Calculated properties

Task: estimate the PBEsol result for rutile-type SiO2 (at p = 5 GPa).
Answer: single-crystal elastic constant C33 744.0 GPa and single-crystal elastic constant C44 251.6 GPa
When SiO2 (stishovite (rutile structure), P42/mnm) at ambient pressure is measured, the C33 is 776 GPa (298 K). When SiO2 (stishovite, P42/mnm) at ambient pressure is measured, the C44 is 258 GPa (Brillouin scattering).

Task: estimate the PBE result for Ba3ZrTiSnO9 in Amm2.
Answer: lattice constant a 4.175 Å, unit cell dimension b 5.859 Å, lattice parameter c 17.58 Å, crystal density 6.285 g/cc and mean nearest-neighbour distance 2.207 Å